SiBCN glass (H atomic fraction 8%, model stoichiometry Si₂₈B₂₄N₅₄C₈H₁₀), reaction B-C + NH3 → B-NH2 + H-C of one molecule with one B-C bond, at one 1.55 Å bond picked as typical, with the attacked B bonded to 2 N and 1 C, and the leaving C to 2 B and 2 Si at angles of 99°, 111° and 118° to the bond, with the molecule beside it, before it reacts
functional: r2SCAN+rVV10
remark: the glass is a bond-switching model; other bonds change too
net Bader charge of the boron atom under attack: 2.18 e
q_Bader(leaving C): -2.74 e
AIM charge on the nitrogen atom from the reactant molecule: -1.42 e
net Bader charge on the transferring H: 0.48 e

amorphous Si₃₀B₈O₇₂ (borosilicate glass, 4 B : 15 Si), reaction B-O + H2O → B-OH + H-O of one molecule with one B-O bond, at one 1.37 Å bond picked for a low product, with the attacked B bonded to 3 O, and the leaving O to 2 B at an angle of 130° to the bond, before the molecule comes
functional: r2SCAN+rVV10
remark: the glass is a bond-switching model
net Bader charge of the boron atom under attack: 2.44 e
q_Bader(leaving O): -1.63 e